Computed values

Calculations on a neutral vacant Hf site (site 6 of 6) in Hf6Ta2C5N3 [Pm] (32-atom cell, from the pure elements) with r2SCAN meta-GGA yield a defect formation enthalpy ΔH_f of 6.0 eV.